Within r²SCAN+rVV10, MgMnTa2Se6 in P3 is found to have a formation energy per atom of -1.00 eV/atom.

hexagonal Hf$_{3}$IrC$_{2}$ in P6$_{3}$/mmc was studied in r²SCAN, where its density equals 14.49 g cm⁻³, its decomposition energy ΔE$_{d}$ (compound minus competing phases) equals 167 meV/atom, its cohesive energy of the solid equals 7.81 eV/atom and its DOS at E$_{F}$ equals 0.35 per eV per atom.

Within r²SCAN+U, triclinic SrV$_{4}$O$_{10}$ in P$\bar{1}$ is found to have a modulus of rigidity (G) of 46 GPa and a Young's modulus of 119 GPa.

Al2Si in Pmma was studied in r²SCAN, where its cell volume per atom equals 17.4 Å³ per atom.

Within r²SCAN, cubic Cr$_{2}$ZnGe in P2$_{1}$3 is found to have a density of 6.88 g cm⁻³, a decomposition energy ΔE$_{d}$ (compound minus competing phases) of 27 meV/atom, a cohesive energy of the solid of 3.10 eV/atom and a DOS at E$_{F}$ of 0.27 per eV per atom.

YNiO3 in P21/c was studied in r²SCANh, where its theoretical E$_{gap}$ equals 1.22 eV.

Within r²SCAN, tetragonal Ti$_{2}$Sb in I4/mmm is found to have an energy released on H$_{2}$ uptake of 1.68 eV per molecule and a relative mass taken up as H$_{2}$ in the first step of 0.23 %.

Within r²SCAN+rVV10, triclinic TiSiOF$_{6}$ in P1 is found to have a formation energy per atom of -3.48 eV/atom.

monoclinic Y$_{4}$B in P2/m was studied in r²SCAN, where its cell volume per atom equals 27.5 Å³ per atom.

Within r²SCAN+rVV10, CuAl2SbO6 in P-1 is found to have a cell volume per atom of 10.1 Å³ per atom.

trigonal CuMgFeO$_{3}$ in P3m1 was studied in r²SCAN+U, where its formation energy per atom equals -1.80 eV/atom.

Within r²SCAN+rVV10, cubic Cs$_{6}$CdBr$_{6}$Cl$_{2}$ in Fm$\bar{3}$m is found to have a density of 3.53 g cm⁻³, a decomposition energy ΔE$_{d}$ (compound minus competing phases) of 77 meV/atom and a cohesive energy of the solid of 3.05 eV/atom.

Within r²SCAN+rVV10, monoclinic AgSi$_{3}$As$_{5}$ in P2$_{1}$/m is found to have a theoretical E$_{gap}$ of 0.00 eV.

a cubic Ta$_{6}$IrAu(201) slab in Pm$\bar{3}$ was studied in r²SCAN, where its E$_{vac}$ − E$_{F}$ equals 4.29 eV.

orthorhombic SmMnAlGe in Cmcm was studied in r²SCAN, where its modulus of rigidity (G) equals 56 GPa and its Young's modulus equals 136 GPa.

Nb3Mn3BeSi2 in P-62m was studied in r²SCAN, where its magnetization M equals 0.90 Bohr magnetons per atom.

Within the RPA on two polymorphs, orthorhombic FePO$_{4}$ (iron(III) phosphate) in Cmcm is found to have a RPA correction to the energy difference E − E$_{start}$ of 0.0 meV/atom and an E$_{RPA}$ − E$_{RPA}$(start) of 0.0 meV/atom.

Within r²SCAN, CaMnHf2Se6 in Cmc21 is found to have a magnetization M of 0.00 Bohr magnetons per atom.

triclinic Ga$_{2}$Ge$_{3}$Bi$_{5}$ in P1 was studied in r²SCAN+rVV10, where its density equals 8.07 g cm⁻³, its decomposition energy ΔE$_{d}$ (compound minus competing phases) equals 52 meV/atom, its cohesive energy of the solid equals 3.05 eV/atom and its DOS at E$_{F}$ equals 0.15 per eV per atom.

a cubic ReTc$_{3}$(100) slab in Pm$\bar{3}$n was studied in GGA-PBEsol (remark: perhaps lowered by a distortion), where its surface energy equals 3.14 J/m2.

Within r²SCAN, tetragonal Mn$_{4}$Co$_{4}$Ge$_{7}$ in I4/mmm is found to have a formation energy per atom of -0.09 eV/atom.

SrSn4 in R-3m was studied in r²SCAN+rVV10, where its modulus of rigidity (G) equals 23 GPa and its Young's modulus equals 58 GPa.

Within r²SCAN, monoclinic Ga$_{7}$Ge$_{2}$ in C2/m is found to have a density of 5.66 g cm⁻³, a cohesive energy of the solid of 3.01 eV/atom and a DOS at E$_{F}$ of 0.182 per eV per atom.

Pd2AuGaO5 in P21/m was studied in r²SCAN+rVV10, where its cell volume per atom equals 12.5 Å³ per atom.

Within r²SCAN, rhombohedral Cr$_{3}$SnS$_{8}$ in R$\bar{3}$m (remark: the magnetic order is undecided) is found to have a maximum on-site magnetic moment of 2.49 Bohr magnetons, a volume magnetization μ$_{0M}$ of 0.31 T, an absolute value of the spin polarization at E$_{F}$ of 71 % and a ferromagnetic stabilization energy relative to the lowest competing magnetic order of 1 meV per magnetic atom.

Within r²SCAN, trigonal Y$_{2}$Sc$_{3}$Ni$_{3}$ in P$\bar{3}$m1 is found to have a magnetization M of 0.00 Bohr magnetons per atom.

Within HSE06+D3, MgCr2Te4 in Fd-3m is found to have a cell volume per atom of 26.3 Å³ per atom.

orthorhombic HBO$_{2}$ (metaboric acid) in Pca2$_{1}$ was studied in r²SCAN, where its magnetization M equals 0.00 Bohr magnetons per atom.

Within r²SCAN, monoclinic CeVO$_{4}$ (cerium orthovanadate) in P2$_{1}$/c is found to have a density of 5.91 g cm⁻³, a decomposition energy ΔE$_{d}$ (compound minus competing phases) of 109 meV/atom and a cohesive energy of the solid of 6.48 eV/atom. In the lab, CeVO4 (I41/amd) shows a density of 4730 kg/m³, or 4.73 g/cm³ (295 K).

Within r²SCAN+rVV10, a monoclinic ordered Sn$_{0.5}$Ge$_{0.5}$Te(10$\bar{1}$) slab in Pm is found to have a surface energy of 0.38 J/m2.

Within r²SCAN, BaSr5As3 in P-1 is found to have a formation energy per atom of -1.12 eV/atom.

orthorhombic K$_{2}$SnO$_{3}$ (potassium stannate) in Pnma was studied in HSE, where its formation energy per atom equals -1.61 eV/atom.